{"compound": "amorphous 1:1:2 indium-gallium-zinc oxide", "system": "O atom (bonded to 1 In, 1 Ga and 2 Zn; to 1 In, 1 Ga and 1 Zn without the defect; 2.80 Å from the defect) at interstitial H (charge +1; as a hydroxyl; nearest metals Zn at 2.4 Å, Zn at 2.4 Å, Zn at 2.5 Å, In at 2.7 Å and Zn at 2.8 Å)", "method": "LAK on r2SCAN geometries", "remark": "such values missed their lab check; a learned potential made the glass; includes a lasting rearrangement of the glass", "quadrupole coupling C_Q of ¹⁷O [MHz]": 1.99}
{"compound": "amorphous indium-zinc oxide (1:2 In:Zn)", "system": "O atom (bonded to 1 In and 3 Zn at 1.92 to 2.13 Å), melt-quench model no. 7, without defects", "method": "DFT-r2SCAN", "remark": "such values missed their lab check; a learned potential made the glass", "quadrupole coupling C_Q of ¹⁷O [MHz]": -1.16, "field-gradient asymmetry η": 0.23}
{"compound": "amorphous gallium-zinc oxide (2:1 Ga:Zn)", "system": "O atom (bonded to 2 Ga and 1 Zn; 3.53 Å from the defect) at interstitial H (charge -1; as H on metal; nearest metals Ga at 1.6 Å, Zn at 1.8 Å, Zn at 3.0 Å, Ga at 3.4 Å and Ga at 3.4 Å)", "method": "LAK on r2SCAN geometries", "remark": "such values missed their lab check; a learned potential made the glass; usually not the lowest form at this charge", "quadrupole coupling C_Q of ¹⁷O [MHz]": 5.22}
{"compound": "amorphous 3:2:1 indium-gallium-zinc oxide", "system": "O atom (neighbours Ga at 1.90 Å (which has 5 O), Zn at 1.99 Å (5 O), In at 2.10 Å (6 O); 2.47 Å from the defect) at an O vacancy (charge 0; the missing O was bonded to 1 In and 2 Ga; nearest metals Ga at 1.5 Å, Ga at 1.7 Å, In at 2.7 Å, Ga at 3.3 Å and Zn at 3.6 Å)", "method": "HSE06 on r2SCAN geometries", "remark": "such values missed their lab check; a learned potential made the glass", "quadrupole coupling C_Q of ¹⁷O [MHz]": 5.51, "field-gradient asymmetry η": 0.10}
{"compound": "amorphous indium-gallium oxide (1:5 In:Ga)", "system": "O atom (bonded to 1 In and 2 Ga; 3.26 Å from the defect) at interstitial H (charge -1; as a hydroxyl; nearest metals Ga at 2.4 Å, In at 2.6 Å, Ga at 2.7 Å, Ga at 2.9 Å and Ga at 2.9 Å)", "method": "LAK on r2SCAN geometries", "remark": "such values missed their lab check; a learned potential made the glass; metals trap two of the electrons, and in HSE06 such forms are almost never as stable as charge +1", "quadrupole coupling C_Q of ¹⁷O [MHz]": 5.97}
{"compound": "amorphous 5:1:6 indium-gallium-zinc oxide", "system": "O atom (bonded to 1 In and 2 Zn; 2.44 Å from the defect) at interstitial H (charge +1; as a hydroxyl; nearest metals In at 2.6 Å, In at 2.6 Å, Zn at 2.7 Å, Zn at 2.7 Å and In at 3.0 Å)", "method": "HSE06 on r2SCAN geometries", "remark": "such values missed their lab check; a learned potential made the glass", "quadrupole coupling C_Q of ¹⁷O [MHz]": -2.66}
{"compound": "amorphous indium-gallium oxide (1:1 In:Ga)", "system": "O atom (bonded to 4 In; 3.45 Å from the defect) at interstitial H (charge +1; as a hydroxyl; nearest metals In at 2.5 Å, In at 2.6 Å, In at 2.7 Å, Ga at 2.8 Å and Ga at 2.8 Å)", "method": "DFT-r2SCAN", "remark": "such values missed their lab check; a learned potential made the glass; includes a lasting rearrangement of the glass; the sign means little, as η is near 1", "quadrupole coupling C_Q of ¹⁷O [MHz]": -2.78, "field-gradient asymmetry η": 0.90}
{"compound": "amorphous 1:2:1 indium-gallium-zinc oxide", "system": "O atom (bonded to 2 Ga and 1 Zn; 2.79 Å from the defect) at an O vacancy holding one H (charge -1; as H on metal; the missing O was bonded to 1 In and 2 Ga; nearest metals Ga at 1.7 Å, Ga at 2.1 Å, Ga at 2.5 Å, In at 3.2 Å and In at 3.4 Å)", "method": "DFT-r2SCAN", "remark": "such values missed their lab check; a learned potential made the glass; metals trap two of the electrons, and in HSE06 such forms are almost never as stable as charge +1; includes a lasting rearrangement of the glass", "quadrupole coupling C_Q of ¹⁷O [MHz]": 5.53, "field-gradient asymmetry η": 0.57}
{"compound": "amorphous 4:1:1 indium-gallium-zinc oxide", "system": "O atom (bonded to 4 In; 3.73 Å from the defect) at an O vacancy holding one H (charge +1; as H on metal; the missing O was bonded to 4 In; nearest metals In at 2.1 Å, In at 2.2 Å, In at 2.3 Å, In at 2.8 Å and In at 3.8 Å)", "method": "HSE06 on r2SCAN geometries", "remark": "such values missed their lab check; a learned potential made the glass", "quadrupole coupling C_Q of ¹⁷O [MHz]": -1.38}
{"compound": "amorphous 2:1:3 indium-gallium-zinc oxide", "system": "O atom (bonded to 3 In and 1 Zn; 2.69 Å from the defect) at an O vacancy holding two H (charge +2; as one H on metal and a hydroxyl; the missing O was bonded to 4 In; nearest metals In at 2.2 Å, In at 2.2 Å, In at 2.5 Å, Zn at 3.0 Å and In at 3.1 Å)", "method": "LAK on r2SCAN geometries", "remark": "such values missed their lab check; a learned potential made the glass; includes a lasting rearrangement of the glass", "quadrupole coupling C_Q of ¹⁷O [MHz]": -1.71}
{"compound": "amorphous In-Ga oxide (In:Ga = 3:1)", "system": "O atom (bonded to 4 In; 3.31 Å from the defect) at an O vacancy holding two H (charge 0; as two H on metals; the missing O was bonded to 3 In and 1 Ga; nearest metals Ga at 2.1 Å, In at 2.2 Å, In at 2.2 Å, In at 2.3 Å and In at 3.6 Å)", "method": "HSE06 on r2SCAN geometries", "remark": "such values missed their lab check; a learned potential made the glass", "quadrupole coupling C_Q of ¹⁷O [MHz]": 2.72}
{"compound": "amorphous In-Ga-Zn oxide (In:Ga:Zn = 2:3:1)", "system": "O atom (bonded to 3 Ga at 1.87 to 1.91 Å), defect-free, quenched sample 3", "method": "DFT-r2SCAN", "remark": "such values missed their lab check; a learned potential made the glass", "quadrupole coupling C_Q of ¹⁷O [MHz]": 6.05, "field-gradient asymmetry η": 0.35}
{"compound": "amorphous gallium-zinc oxide (1:2 Ga:Zn)", "system": "O atom (bonded to 1 Ga and 2 Zn; 3.72 Å from the defect) at interstitial H (charge -1; as a hydroxyl; nearest metals Zn at 2.4 Å, Zn at 2.4 Å, Zn at 2.7 Å, Zn at 2.9 Å and Ga at 3.3 Å)", "method": "LAK on r2SCAN geometries", "remark": "such values missed their lab check; a learned potential made the glass; metals trap two of the electrons, and in HSE06 such forms are almost never as stable as charge +1; includes a lasting rearrangement of the glass", "quadrupole coupling C_Q of ¹⁷O [MHz]": 4.13}
{"compound": "amorphous Ga-Zn oxide (Ga:Zn = 5:1)", "system": "O atom (bonded to 2 Ga and 1 Zn at 1.82 to 2.08 Å), defect-free, quenched sample 7", "method": "HSE06 on r2SCAN geometries", "remark": "such values missed their lab check; a learned potential made the glass", "quadrupole coupling C_Q of ¹⁷O [MHz]": 6.13}
{"compound": "amorphous 1:4:1 indium-gallium-zinc oxide", "system": "O atom (bonded to 1 In and 2 Ga; 2.99 Å from the defect) at interstitial H (charge +1; as a hydroxyl; nearest metals Ga at 2.4 Å, Ga at 2.4 Å, Ga at 2.8 Å, Zn at 3.0 Å and Ga at 3.1 Å)", "method": "HSE06 on r2SCAN geometries", "remark": "such values missed their lab check; a learned potential made the glass", "quadrupole coupling C_Q of ¹⁷O [MHz]": 6.01}
{"compound": "amorphous indium-zinc oxide (2:1 In:Zn)", "system": "O atom (bonded to 2 In and 2 Zn; 3.18 Å from the defect) at interstitial H (charge -1; as H on metal; nearest metals In at 1.9 Å, In at 2.0 Å, Zn at 2.5 Å, Zn at 2.8 Å and In at 3.0 Å)", "method": "HSE06 on r2SCAN geometries", "remark": "such values missed their lab check; a learned potential made the glass; usually not the lowest form at this charge; the sign means little, as η is near 1", "quadrupole coupling C_Q of ¹⁷O [MHz]": -1.05}
{"compound": "amorphous gallium-zinc oxide (1:5 Ga:Zn)", "system": "O atom (bonded to 4 Zn; 3.23 Å from the defect) at an O vacancy (charge +2; the missing O was bonded to 4 Zn; nearest metals Zn at 2.1 Å, Zn at 2.6 Å, Zn at 2.7 Å, Zn at 2.8 Å and Zn at 3.4 Å)", "method": "HSE06 on r2SCAN geometries", "remark": "such values missed their lab check; a learned potential made the glass", "quadrupole coupling C_Q of ¹⁷O [MHz]": 1.72}
{"compound": "amorphous gallium-zinc oxide (1:1 Ga:Zn)", "system": "O atom (bonded to 1 Ga and 3 Zn; 3.61 Å from the defect) at an O vacancy holding one H (charge +1; as H on metal; the missing O was bonded to 1 Ga and 3 Zn; nearest metals Zn at 2.0 Å, Zn at 2.0 Å, Ga at 2.1 Å, Zn at 2.1 Å and Ga at 3.2 Å)", "method": "HSE06 on r2SCAN geometries", "remark": "such values missed their lab check; a learned potential made the glass; the sign means little, as η is near 1", "quadrupole coupling C_Q of ¹⁷O [MHz]": -2.94}
{"compound": "amorphous indium-zinc oxide (1:5 In:Zn)", "system": "O atom (bonded to 1 In and 2 Zn at 1.95 to 2.06 Å), melt-quench model no. 4, without defects", "method": "DFT-r2SCAN", "remark": "such values missed their lab check; a learned potential made the glass", "quadrupole coupling C_Q of ¹⁷O [MHz]": -3.23, "field-gradient asymmetry η": 0.74}
{"compound": "amorphous 3:1:1 indium-gallium-zinc oxide", "system": "O atom (bonded to 3 In; 3.71 Å from the defect) at an O vacancy with one H 2.2 Å away (charge -1; as H on metal; the missing O was bonded to 4 In; the metals nearest to the vacant site are In at 1.8 Å, In at 2.0 Å, In at 2.4 Å, In at 2.6 Å and In at 3.7 Å)", "method": "LAK on r2SCAN geometries", "remark": "such values missed their lab check; a learned potential made the glass; it may ionize in a larger cell; metals trap two of the electrons, and in HSE06 such forms are almost never as stable as charge +1", "quadrupole coupling C_Q of ¹⁷O [MHz]": 4.77}
{"compound": "amorphous indium-zinc oxide (5:1 In:Zn)", "system": "O atom (bonded to 3 In and 1 Zn; 3.82 Å from the defect) at two interstitial H from a split H2 (charge 0; as one H on metal and a hydroxyl; the metals nearest to either H are In at 1.8 Å, Zn at 2.3 Å, Zn at 2.4 Å, In at 2.8 Å and In at 2.8 Å)", "method": "LAK on r2SCAN geometries", "remark": "such values missed their lab check; a learned potential made the glass", "quadrupole coupling C_Q of ¹⁷O [MHz]": -2.64}
{"compound": "amorphous 1:1:4 indium-gallium-zinc oxide", "system": "O atom (bonded to 1 In, 1 Ga and 1 Zn at 1.88 to 2.16 Å), melt-quench model no. 6, without defects", "method": "DFT-r2SCAN", "remark": "such values missed their lab check; a learned potential made the glass", "quadrupole coupling C_Q of ¹⁷O [MHz]": 2.83, "field-gradient asymmetry η": 0.72}
{"compound": "amorphous InGaZnO4 cooled from the melt at 3 K/ps", "system": "O atom (bonded to 2 In and 2 Ga at 1.92 to 2.37 Å), melt-quench model no. 6, without defects", "method": "HSE06 on r2SCAN geometries", "remark": "such values missed their lab check; a learned potential made the glass", "quadrupole coupling C_Q of ¹⁷O [MHz]": -2.24}
{"compound": "am-Ga2O3", "system": "O atom (bonded to 3 Ga; 2.64 Å from the defect) at an O vacancy holding two H (charge +2; as one H on metal and a hydroxyl; the missing O was bonded to 3 Ga; nearest metals Ga at 1.7 Å, Ga at 2.1 Å, Ga at 2.9 Å, Ga at 3.3 Å and Ga at 3.4 Å)", "method": "LAK on r2SCAN geometries", "remark": "such values missed their lab check; a learned potential made the glass", "quadrupole coupling C_Q of ¹⁷O [MHz]": 5.01}
{"compound": "amorphous indium-gallium oxide (2:1 In:Ga)", "system": "O atom (bonded to 3 In and 1 Ga; 3.93 Å from the defect) at an O vacancy (charge 0; the missing O was bonded to 4 In; nearest metals In at 1.7 Å, In at 1.9 Å, In at 2.3 Å, In at 2.4 Å and Ga at 3.5 Å)", "method": "LAK on r2SCAN geometries", "remark": "such values missed their lab check; a learned potential made the glass; it may ionize in a larger cell", "quadrupole coupling C_Q of ¹⁷O [MHz]": -2.12}
{"compound": "amorphous 5:1:3 indium-gallium-zinc oxide", "system": "O atom (bonded to 3 In and 1 Zn at 2.08 to 2.29 Å), melt-quench model no. 5, without defects", "method": "DFT-r2SCAN", "remark": "such values missed their lab check; a learned potential made the glass", "quadrupole coupling C_Q of ¹⁷O [MHz]": 3.35, "field-gradient asymmetry η": 0.52}
{"compound": "amorphous indium-zinc oxide (1:1 In:Zn)", "system": "O atom (bonded to 3 In and 1 Zn; 2.76 Å from the defect) at an O vacancy (charge +2; the missing O was bonded to 2 In and 2 Zn; nearest metals In at 2.2 Å, Zn at 2.3 Å, Zn at 2.5 Å, In at 2.7 Å and Zn at 2.9 Å)", "method": "HSE06 on r2SCAN geometries", "remark": "such values missed their lab check; a learned potential made the glass; includes a lasting rearrangement of the glass", "quadrupole coupling C_Q of ¹⁷O [MHz]": -4.23}
{"compound": "amorphous indium-gallium oxide (1:2 In:Ga)", "system": "O atom (bonded to 2 In and 2 Ga; to 2 In and 1 Ga without the defect; 3.41 Å from the defect) at interstitial H (charge -1; as a hydroxyl; nearest metals In at 2.5 Å, In at 2.5 Å, In at 2.5 Å, Ga at 2.9 Å and Ga at 3.1 Å)", "method": "HSE06 on r2SCAN geometries", "remark": "such values missed their lab check; a learned potential made the glass; metals trap two of the electrons, and in HSE06 such forms are almost never as stable as charge +1; includes a lasting rearrangement of the glass", "quadrupole coupling C_Q of ¹⁷O [MHz]": 1.78}
{"compound": "amorphous 1:3:2 indium-gallium-zinc oxide", "system": "O atom (bonded to 2 Ga and 1 Zn; 2.62 Å from the defect) at an O vacancy with one H 3.9 Å away (charge -1; as H on metal; the missing O was bonded to 2 Ga and 1 Zn; the metals nearest to the vacant site are Zn at 1.2 Å, Ga at 1.8 Å, Ga at 2.2 Å, Zn at 3.1 Å and Zn at 3.6 Å)", "method": "LAK on r2SCAN geometries", "remark": "such values missed their lab check; a learned potential made the glass; metals trap two of the electrons, and in HSE06 such forms are almost never as stable as charge +1; includes a lasting rearrangement of the glass", "quadrupole coupling C_Q of ¹⁷O [MHz]": 3.03}